Calculated properties

crystal & case & method & remark & result \\
\hline
perovskite-type SrTiO$_{3}$ in which tin replaces 3 of the titanium atoms in 8 formula units & one quasirandom arrangement, vanishing stress tensor, sp. gr. P1 & r²SCAN+rVV10 & not checked against measurements & maximum O displacement from the ideal position 0.45 Å \\
elementary step CHCHC* + * → CCHC* + H* on Al$_{3}$Ti(110) with Al termination & - & optB88-vdW//rev-vdW-DF2 & not checked against measurements & reaction energy with each species adsorbed separately 0.20 eV \\
interstitial F in amorphous In-Zn-O with an In/Zn atomic ratio of 2/1 & site where it relaxes to a fluoride ion in charge state -1, d(F–In) = 2.10, 2.47 Å, d(F–Zn) = 2.22 Å, E$_{F}$ = E$_{CBM}$, μ_F = ½E(F$_{2}$) & HSE06 & a learned potential made the glass; not checked against measurements; one site in one model; includes a lasting rearrangement of the glass & E^f (q = -1) -2.75 eV \\
the gas-phase dissociative ionization e⁻ + TiCl4(PH3) → TiCl3(PH3)⁺ + Cl + 2 e⁻ & - & PBE0-D3(BJ)//ωB97X-D3(BJ) & not checked against measurements & thermodynamic threshold energy at 0 K 10.76 eV \\